reaction of RuF5 with N2H4 to form Ru(NH2NH)F4 and HF in the gas phase; ωB97M-V//ωB97X-D3(BJ) (remark: this method missed its lab check on transition metals' reaction enthalpies; spin-contaminated); ΔH$_r$(T = 298 K) -196.3 kJ mol⁻¹; reaction Gibbs energy Δ$_r$G at 100 °C and 1 bar -190.0 kJ mol⁻¹; reaction Gibbs energy Δ$_r$G at 200 °C and 1 bar -188.4 kJ mol⁻¹; reaction Gibbs energy Δ$_r$G at 300 °C and 1 bar -187.0 kJ mol⁻¹; reaction Gibbs energy Δ$_r$G at 400 °C and 1 bar -185.9 kJ mol⁻¹
a-HfO$_2$ with a surface OH coverage of 6.7 per nm², CF3C2H4SH adsorbed, cell footprint 1.19 nm²; optB88-vdW//r²SCAN+rVV10 (remark: not checked against measurements; one patch of a glass that a learned potential made); non-dissociative adsorption energy (negative if bound) -1.17 eV
O$_3$ on a-SiO$_2$ with 2.1 OSiMe3 and 2.1 OH per nm², coverage 0.69 per nm², reacted: CH3O3 (with CH3 from the surface, on Si); RPBE-D3//r²SCAN+rVV10 (remark: not checked against measurements; one small patch, and a learned potential made the glass; the surface is metastable, as it has a lower form; other products may be lower); reactive chemisorption energy, gas-phase reference (negative = exothermic) -2.46 eV
gas-phase F-loss channel [NiOF]⁺ → [NiO]⁺ + F; ωB97M-V//ωB97X-D3(BJ) (remark: not checked against measurements; unsure, as CCSD(T) disagrees; the double hybrid and the other functionals disagree; a ground state's spin is unsure); fragmentation energy at 0 K 2.13 eV
cyclo[C(CH2CH3)CH2CH2CH2CHCH] adsorbed on Ru(10-15); optB88-vdW//rev-vdW-DF2 (remark: the same calculation in rev-vdW-DF2 missed its lab check); formation energy (reference species: CH$_4$(g), H$_2$(g)) 4.20 eV
4H-silicon carbide, defect pair of the nitrogen interstitial and the hydrogen interstitial (N$_\text{i}$–H$_\text{i}$), 4H polytype, charge 0, on the C site with 4 Si at 1.88 to 1.90 Å, atom: N with 1 C at 1.41 Å and 2 Si at 1.69 to 1.70 Å, part of the defect; PBEsol ΔSCF on r²SCAN geometries (remark: such values missed their lab check); N 1s BE shift referenced to the nitrogen-on-carbon defect with charge +1 -2.03 eV
diamond cubic silicon, defect pair of a substitutional gallium impurity and a substitutional carbon impurity (GaSi–CSi), charge -1, atom: C with 3 Si at 1.97 Å and 1 Ga at 2.15 Å, part of the defect; PBEsol ΔSCF on r²SCAN geometries (remark: such values missed their lab check; one k-point can split like atoms by about 0.3 eV); C 1s BE shift referenced to the carbon-on-silicon defect with charge 0 -0.76 eV
bare Pd(111), C atom (in C3H9Si; bonded to 3 H and Si; one of 3 alike) of the adsorbed product of the step SiMe3(NMe2) → SiMe3* + NMe2*, coverage 0.95 per nm²; r²SCAN+rVV10 (remark: the product may have lower forms); min. C-H bond distance 1.09 angstrom; longest C–H bond length 1.10 angstrom; bond length d(C-Si) 1.88 angstrom; vertical position with respect to the top non-H surface atom prior to adsorption 3.1 angstrom
amorphous InGaZnO4 (cooled at 270 K/ps), O atom (bonded to 2 In, 1 Ga and 1 Zn at 1.89 to 2.18 Å), defect-free, quenched sample 2; HSE06 on r²SCAN geometries (remark: such values missed their lab check; a learned potential made the glass); oxygen-17 quadrupolar coupling C_Q 2.52 MHz
MoO$_2$Cl$_2$ on pristine hexagonal wurtzite ZnO(10$\bar{1}$0), coverage 0.75 per nm², reacted: split into MoO2Cl (on O and Zn) and Cl (on Zn), 1 Mo-Cl bond opened; ωB97M-V//r²SCAN+rVV10 (remark: not checked against measurements; other products may be lower); reactive chemisorption energy, gas-phase reference (negative = exothermic) -3.34 eV
free pair of neutral oxygen and barium atoms, lowest-energy electronic solution found, vs. two non-interacting atoms; scalar-relativistic LDA (remark: not checked against measurements); E$_{int}$ at R = 0.2 Å 8048.0 eV; E$_{int}$ at R = 0.25 Å 4948.2 eV; E$_{int}$ at R = 0.3 Å 3266.2 eV; E$_{int}$ at R = 0.35 Å 2273.1 eV; E$_{int}$ at R = 0.4 Å 1623.8 eV; E$_{int}$ at R = 0.45 Å 1173.4 eV
layered hexagonal phase of AlN with a boron cation fraction of 4.17%, constrained to stay flat, ε$_{xx}$ = ε$_{yy}$ = 0% referred to the wurtzite phase's (0001) plane, one SQS realization, Al$_{46}$B$_2$N$_{48}$; DFT (r2SCAN) (remark: not checked against measurements); unit-cell parameter a 3.086 angstrom; cell parameter c 4.505 angstrom
Si interstitial in a-Ta$_{36}$Si$_{14}$N$_{50}$, optimized from starting points in the largest free-volume pockets, avg. over sites; DFT (r2SCAN) (remark: a learned potential made the glass); QTAIM charge of Si at the equilibrium position 1.08 e; volume assigned to silicon at rest by Bader partitioning of the charge density 12.4 Å3; magnetic moment on Si at its relaxed site 0.0 μB; minimum interatomic distance to Si at its resting site 1.76 angstrom
surface reaction IrCl3(ads) + H(ads) → IrCl2(ads) + HCl(ads) on Ir(111); harmonic transition-state theory on optB88-vdW//rev-vdW-DF2 (remark: the same calculation in rev-vdW-DF2 missed its lab check on barriers; only an estimate, as no saddle converged); log10 of the forward rate constant in site⁻¹ s⁻¹ at 200 °C and unit coverages 3.6; log10 of the forward rate constant in site⁻¹ s⁻¹ at 300 °C and unit coverages 5.4; log10 of the forward rate constant in site⁻¹ s⁻¹ at 400 °C and unit coverages 6.7
Si substituting for Al at the Σ11 (113)[1-10] symmetric tilt grain boundary in L12 Al3Sc, 0.9 solute atoms/nm²; DFT (r2SCAN) (remark: not checked against measurements); segregation energy from the same sort of site in bulk Al$_3$Sc (negative if bound) at the most stable site -0.31 eV
gas-phase reaction MoOCl4 + Si(OH)(OSiH3)3 → Mo(OSi(OSiH3)3)(OH)Cl4, second reactant: a molecular model of a lone silanol; surface modeled: silica; ωB97X-D3(BJ); distance in the product between the formerly bonded H and O atoms 4.11 angstrom; product Mayer bond order for the broken hydrogen–oxygen bond 0.00; product Mo-O bond length (bond formed by the reaction) 1.79 angstrom; MBO of the newly formed Mo–O bond in the product 1.16; product H-O bond length (bond formed by the reaction) 0.97 angstrom; MBO of the newly formed H–O bond in the product 0.92